Computed values

LiLaSiS4 (space group Ama2) was studied in r2SCAN+rVV10, where its total magnetic moment per atom equals 0.00 Bohr magnetons per atom.
Within DFT (r2SCAN), Pt2AlP (space group Pmn2_1) is found to have a total magnetic moment per atom of 0.00 Bohr magnetons per atom.
Cs6HgTe4 (space group P6_3mc) was studied in r2SCAN+rVV10, where its total magnetic moment per atom equals 0.00 Bohr magnetons per atom.
CsCl-type TiRe was studied in DFT (r2SCAN), where its total magnetic moment per atom equals 0.00 Bohr magnetons per atom.
Within r2SCAN+D4, Hg3HfSe2F6 (space group P-3m1) is found to have a total magnetic moment per atom of 0.00 Bohr magnetons per atom.
Within optB86b-vdW, ZrBrCl4 (space group P-1) is found to have a total magnetic moment per atom of 0.00 Bohr magnetons per atom.
Within DFT (r2SCAN), Ba2CaTi3O9 (space group Cmm2) is found to have a total magnetic moment per atom of 0.00 Bohr magnetons per atom.
TaSbO4 (space group P2_1/c) was studied in DFT (r2SCAN), where its total magnetic moment per atom equals 0.00 Bohr magnetons per atom.
LaTh2Sb3 (space group P-3m1) was studied in DFT (r2SCAN), where its total magnetic moment per atom equals 0.00 Bohr magnetons per atom.
Within r2SCAN+rVV10, K2GeSiSe4 (space group I-42m) is found to have a total magnetic moment per atom of 0.00 Bohr magnetons per atom.
Ho2ThMgAs4 (space group P4/mmm) was studied in DFT-PBEsol (remark: 4f moments left out), where its total magnetic moment per atom equals 0.00 Bohr magnetons per atom.
Within DFT (r2SCAN), Ni3InPb2 (space group P6/mmm) is found to have a total magnetic moment per atom of 0.00 Bohr magnetons per atom.
Within r2SCAN+rVV10, Pd2TiTe2 (space group I-42d) is found to have a total magnetic moment per atom of 0.00 Bohr magnetons per atom.
Within DFT (r2SCAN), rhombohedral KAsF6 (space group R-3) is found to have a total magnetic moment per atom of 0.00 Bohr magnetons per atom.
Rb2RhCl4F (space group P4/mmm) was studied in r2SCAN+rVV10, where its total magnetic moment per atom equals 0.00 Bohr magnetons per atom.
Within DFT (r2SCAN), ScZr3Ni2 (space group Cmmm) (remark: the magnetic order is undecided) is found to have a total magnetic moment per atom of 0.10 Bohr magnetons per atom.
Within optB86b-vdW, ReOBr2 (space group C2/m) is found to have a total magnetic moment per atom of 0.00 Bohr magnetons per atom.
Mg2BeZn3 (space group R-3m) was studied in DFT (r2SCAN), where its total magnetic moment per atom equals 0.00 Bohr magnetons per atom.
LiMg2ReO6 (space group R3) was studied in DFT (r2SCAN), where its total magnetic moment per atom equals 0.00 Bohr magnetons per atom.
Within DFT (r2SCAN), Be8B3 (space group I4/mmm) is found to have a total magnetic moment per atom of 0.00 Bohr magnetons per atom.
Within r2SCAN+rVV10, VO(OH)2 (space group Ima2) is found to have a total magnetic moment per atom of 0.00 Bohr magnetons per atom.
CaIr2BeSi (space group I4mm) was studied in DFT-PBEsol, where its total magnetic moment per atom equals 0.00 Bohr magnetons per atom.
NaTlSe (space group Pnma) was studied in DFT (r2SCAN), where its total magnetic moment per atom equals 0.00 Bohr magnetons per atom.
NaTlO (space group R-3m) was studied in hybrid DFT (HSE06), where its total magnetic moment per atom equals 0.00 Bohr magnetons per atom.
MgGa4N4 (space group R3m) was studied in hybrid DFT (HSE06), where its total magnetic moment per atom equals 0.00 Bohr magnetons per atom.
Within r2SCAN+rVV10, Li3TlCl6 (space group R3) is found to have a total magnetic moment per atom of 0.00 Bohr magnetons per atom.
Within r2SCAN+rVV10, Y7Ru2N4 (space group I4/mmm) is found to have a total magnetic moment per atom of 0.00 Bohr magnetons per atom.
ZnGa2GeN4 (space group I-42m) was studied in hybrid DFT (HSE06), where its total magnetic moment per atom equals 0.00 Bohr magnetons per atom.
KBi2CuS4 (space group Cm) was studied in r2SCAN+rVV10, where its total magnetic moment per atom equals 0.00 Bohr magnetons per atom.
K4BeSb2 (space group R-3m) was studied in DFT (r2SCAN), where its total magnetic moment per atom equals 0.00 Bohr magnetons per atom.
Within r2SCAN+rVV10, LiAlSiO4 (space group P6422) is found to have a total magnetic moment per atom of 0.00 Bohr magnetons per atom.
BaCaOsH6 (space group F-43m) was studied in DFT-PBE, where its total magnetic moment per atom equals 0.00 Bohr magnetons per atom.